{"formula": "pristine Ru(0001)", "case": "adsorbed product of the step SiH3* → SiH2* + H* (earlier: SiH4 dissociates at its bond to H), surface coverage 0.99 nm⁻²", "xc": "r2SCAN on r2SCAN+rVV10 geometries", "remark": "the product may have lower forms", "work function with the adsorbate present [eV]": 4.91}
{"formula": "gaseous SiOFBr", "case": "name: bromofluorooxosilicon", "xc": "CCSD(T)//ωB97X-D3(BJ)", "remark": "not checked against measurements", "vertical first electron affinity [eV]": 0.48, "AEA [eV]": 1.75, "vertical detachment energy (VDE) of the anion [eV]": 2.96}
{"formula": "Pca2₁ Hf₀.₅Zr₀.₅O₂ with 3.12% Mg on cation sites, compensated by vacancies on 1.56% of O sites", "case": "(001) film with εxx = εyy = -1% in the film plane, one Zr₁₆Hf₁₅MgO₆₃ SQS supercell, all polar units switched together via the tetragonal phase", "xc": "DFT (LDA)", "remark": "not checked against measurements", "ferroelectric switching energy barrier [meV per formula unit]": 43.4, "relative energy of the reversed state (initial state = 0, dopants not redistributed) [meV per formula unit]": 10.7, "spontaneous polarization Ps (half the switched charge along c) [μC cm⁻²]": 54.6}
{"formula": "C", "sg": "Fd3̄m", "case": "Al on a lattice site, total spin moment of 1 μB in the 0 charge state and 0 μB in the -1 charge state", "xc": "HISS", "remark": "from an extrapolated curve; such barriers missed their lab check, and real ones can be far lower", "classical hole trapping barrier from configuration-coordinate potential energy curves, defect charge -1 before capture [eV]": 0.80}
{"formula": "the aqueous cleavage of the Si-Ge bond of SiHF2-GeH3 (a cluster model of SiGe) by water", "case": "3 further explicit waters, in pure water, associative path", "xc": "r2SCAN-D4/SMD//B3LYP-D4", "remark": "this method missed its lab check; ωB97M-V's barriers for Ge and SiGe are far above those from measured etch rates", "Gibbs free energy barrier at 25 °C (largest rise from the reactants or any preceding minimum) [kJ/mol]": 57.1, "log10 of the reaction rate per bond in 1/s from the Eyring equation for pure water at 25 °C": 2.8}
{"formula": "gas-phase DEA reaction InCl₂(NH₂) + e⁻ → InCl(NH₂) + Cl⁻", "xc": "ωB97M-V//ωB97X-D3(BJ)", "remark": "not checked against measurements", "0 K thermochemical threshold energy [eV]": 0.30}
{"formula": "gas-phase DEA reaction SbS₂ + e⁻ → SbS + S⁻", "xc": "B2GP-PLYP-D3(BJ)//ωB97X-D3(BJ)", "remark": "not checked against measurements", "0 K thermochemical threshold energy [eV]": 0.42}
{"formula": "reactant complex of the gas-phase oxidative addition Ru(cod)(CO)2 + NH3 → RuH(NH2)(cod)(CO)2", "case": "singlet; cod: 1,5-cyclooctadiene", "xc": "PBE0-D3(BJ)//ωB97X-D3(BJ)", "remark": "not checked against measurements", "H(298 K) − ΣH(free reactants, 298 K) [kJ/mol]": -69.4}
{"formula": "Nb", "sg": "Im3̄m", "case": "free-standing (100) slab, 0.66 nm thick,, d = 4 ML, current parallel to [011], T = 300 K", "xc": "PBEsol on rescaled r2SCAN geometries", "remark": "not checked against measurements; functionals differ widely on its moments", "ballistic conductance per unit width [G₀/nm]": 11.0, "ballistic conductance per unit area [×10¹⁵ S/m²]": 1.29, "ratio of ballistic conductance per cross-sectional area to that of the bulk": 0.675, "conductivity normalised by its bulk value at the same constant τ": 0.380, "G↑/(G↑ + G↓) in the ballistic limit (↑ = majority spin) [%]": 50}
{"formula": "gas-phase reaction HfCp2Cl2 + Si(OH)(NH2)3 → Hf(OSi(NH2)3)Cp2Cl + HCl", "case": "second reactant: a molecular model of a silanol on nitride; surface modeled: silicon nitride", "xc": "PW6B95-D3(BJ)//ωB97X-D3(BJ)", "remark": "not checked against measurements", "heat of reaction ΔH at 298 K [kJ/mol]": 8.5}
{"formula": "sinoite (Si₂ON₂)", "case": "Pt on the Si site", "xc": "DD-RSH-CAM", "remark": "spin-orbit coupling matters here, and is left out; less sure for a partly filled d or f shell; the host's gap may be too wide", "(1+/0) defect level above the top of the valence band [eV]": 1.73, "(1+/0) defect level below the bottom of the conduction band [eV]": 6.38, "(0/1-) defect level above the top of the valence band [eV]": 3.19, "(0/1-) defect level below the bottom of the conduction band [eV]": 4.91, "(1-/2-) defect level above the top of the valence band [eV]": 4.98, "(1-/2-) defect level below the bottom of the conduction band [eV]": 3.13}
{"formula": "amorphous form of InGaZnO₄", "case": "O atom (neighbours Ga at 2.03 Å (which has 6 O), In at 2.12 Å (5 O), In at 2.18 Å (6 O), In at 2.50 Å (6 O)), defect-free, melt-quenched sample 4, broadened by 1 eV, energy scale aligned to the experimental peak of ZnO", "xc": "LAK with a full core hole on r2SCAN geometries", "remark": "such values missed their lab check; a learned potential made the glass", "oxygen K-edge XAS onset (0.25 Mb cross-section threshold) [eV]": 531.51, "absorption-weighted mean photon energy ⟨E⟩ at the O K edge from 528 to 548 eV [eV]": 538.31, "O K-edge XANES peak energy (peak 1 of 2) [eV]": 533.0, "photon energy of O K-edge absorption peak 2 of 2 [eV]": 538.7}